Computed values

Al2In2AsP3 [No. 156] by LC-ωPBE => calculated energy band gap 6.05 eV